Calculated properties

According to PBEsol, Mo hopping between interstitial positions in tetragonal HfSiO<sub>4</sub> (space group I4<sub>1</sub>/amd, no. 141) (path: the lowest for long-range travel along one line, charge +2) (remark: not checked against measurements) has a migration energy barrier of 1.03 eV and a volume of migration, defined as +∂E<sub>m</sub>/∂p of 2.4 Å³.

At the r2SCAN+rVV10 level, the band of the bend of OH bonded to Si (mixed with the Si-O stretch of OH bonded to Si; motion of the slab's own bonds; 2 modes per cell) at the reacting site before the step O-HfI3* + H2O → O-HfI2(OH)* + HI (earlier: HfI4 binds at O-H and loses I as HI) on (101) surface of α-cristobalite SiO<sub>2</sub> with 4.9 Q³ silanols/nm² (supercell cross-section 1.6 nm²) (remark: such values missed their lab check in r2SCAN+rVV10) shows a harmonic vibrational frequency of the band's lowest mode of 866 cm-1, a harmonic wave number of the uppermost mode in the band of 877 cm-1, a band position in the harmonic approximation with the electric vector perpendicular to the surface of 877 cm-1 and a band position (harmonic, electric vector parallel to the surface) of 871 cm-1.